Simulation summary

Within GGA-PBEsol, InGaAlSb2As [C2] is found to have a V/N of 28.6 Å³ per atom.
An ultrathin sheet of MgIn2Se4 [R-3m] (1 layer) was studied in rev-vdW-DF2, where its mean nearest-neighbour distance equals 2.596 Å, its out-of-plane distance between the outermost atoms equals 10.23 Å and its unit-cell parameter a equals 4.090 Å.
Te-site I in NiAs-type ZrTe (1 in 18) was studied in GGA-PBEsol, where its density of electronic states g(E) within roughly 0.4 eV on either side of the Fermi level equals 0.487 states/eV per atom.
FeAl2O4 spinel was studied in r²SCAN (remark: doubtful), where its density of electronic states g(E) within roughly 0.4 eV on either side of the Fermi level equals 0.393 states/eV per atom.
Se substituting for N (site 6 of 8) in Ge3Si3N8 [Pm] (1 in 16) was studied in GGA-PBE, where its M_tot per cell equals 0.958 μ_B and its maximum site-projected spin moment equals 0.185 μ_B.
An ultrathin sheet of TiSn2S6 [C2/m] (1 layer) was studied in PBE+D3(BJ), where its valence band maximum below the vacuum level equals 6.37 eV.
Within GGA-PBEsol, a neutral H interstitial in beta′-MoO3 [P21/c] (32-atom cell) (remark: doubtful) is found to have a calculated maximum bandgap in the neighbourhood of the Fermi energy of 0.789 eV. Experimentally, undoped MoO3 (Pnma) has an optical gap of 3.05 eV.
The (0001) surface of 4H-Ge [P63/mmc] (13.3 Å film, hydrogen-capped) was studied in HSE06, where its calculated band gap equals 0.79 eV.